Formula & Space group & Case & experiment & Method & Remark & Result \\
\hline
Mg3In3SiGe & Pm & 1 + 1 superlattice & - & PBEsol & - & density of states N(E) averaged over approximately E$_{F}$ ± 0.4 eV 0.369 states/eV per atom \\
AgAuCuIn & Pmm2, no. 25 & SL with (m, n) = (1, 1) & - & WC & - & density of states N(E) averaged over approximately E$_{F}$ ± 0.4 eV 0.288 states/eV per atom \\
Al$_{4}$N$_{2}$PAs & Pm, no. 6 & - & - & r²SCAN & - & density of states N(E) averaged over approximately E$_{F}$ ± 0.4 eV 0.060 states/eV per atom \\
HfCrCN & P3m1, no. 156 & - & - & r²SCAN & not the ground state & density of states N(E) averaged over approximately E$_{F}$ ± 0.4 eV 0.438 states/eV per atom; spin polarisation of the electronic states near the Fermi level 44.84 %; maximum atom-resolved spin moment 2.113 Bohr magnetons \\
PdRuFe4 & Cmme & 2 + 2 superlattice & - & PBE & doubtful & density of states N(E) averaged over approximately E$_{F}$ ± 0.4 eV 0.983 states/eV per atom \\
Ni$_{6}$FePt & Fm$\bar{3}$m, no. 225 & SL with (m, n) = (1, 1) & - & revPBE & - & density of states N(E) averaged over approximately E$_{F}$ ± 0.4 eV 1.164 states/eV per atom; spin polarisation of the electronic states near the Fermi level -60.21 %; maximum atom-resolved spin moment 3.000 Bohr magnetons \\
Ag$_{2}$Cu$_{4}$SnAu & P3m1, no. 156 & SL with (m, n) = (1, 1) & - & PBEsol & - & density of states N(E) averaged over approximately E$_{F}$ ± 0.4 eV 0.320 states/eV per atom \\
Nb$_{2}$CN & P$\bar{6}$m2, no. 187 & SL with (m, n) = (2, 2) & - & PBE & - & density of states N(E) averaged over approximately E$_{F}$ ± 0.4 eV 0.497 states/eV per atom \\
siderite (FeCO$_{3}$) & R$\bar{3}$c, no. 167 & - & ordered moment = 5 μB (calcite type, for Fe, neutron diffraction) & PBEsol & - & density of states N(E) averaged over approximately E$_{F}$ ± 0.4 eV 0.628 states/eV per atom; spin polarisation of the electronic states near the Fermi level -99.97 %; maximum atom-resolved spin moment 3.374 Bohr magnetons \\
CoNiGeSi & Pmn2$_{1}$, no. 31 & SL with (m, n) = (2, 2) & - & PBE & - & density of states N(E) averaged over approximately E$_{F}$ ± 0.4 eV 0.450 states/eV per atom \\
Pb & Fm-3m & - & - & PBEsol & doubtful & density of states N(E) averaged over approximately E$_{F}$ ± 0.4 eV 0.502 states/eV per atom \\
ordered Hf$_{0.5}$Zr$_{0.5}$Co$_{2}$ & F$\bar{4}$3m, no. 216 & SL with (m, n) = (1, 1) & - & PBEsol & - & density of states N(E) averaged over approximately E$_{F}$ ± 0.4 eV 1.278 states/eV per atom \\
L10 CuNi & P4/mmm & 1 + 1 superlattice & - & LDA & doubtful & density of states N(E) averaged over approximately E$_{F}$ ± 0.4 eV 1.062 states/eV per atom \\
Co$_{2}$PdPtNi$_{2}$ & P3m1, no. 156 & SL with (m, n) = (2, 2) & - & PBEsol & - & density of states N(E) averaged over approximately E$_{F}$ ± 0.4 eV 1.193 states/eV per atom; spin polarisation of the electronic states near the Fermi level -64.86 %; maximum atom-resolved spin moment 1.853 Bohr magnetons \\
Mn$_{6}$AgZnC$_{2}$ & P4/mmm, no. 123 & - & - & PBEsol & - & density of states N(E) averaged over approximately E$_{F}$ ± 0.4 eV 0.746 states/eV per atom; spin polarisation of the electronic states near the Fermi level -21.48 %; maximum atom-resolved spin moment 2.766 Bohr magnetons \\
SbAlNAs & P3m1 & - & - & PBE & doubtful & density of states N(E) averaged over approximately E$_{F}$ ± 0.4 eV 0.128 states/eV per atom \\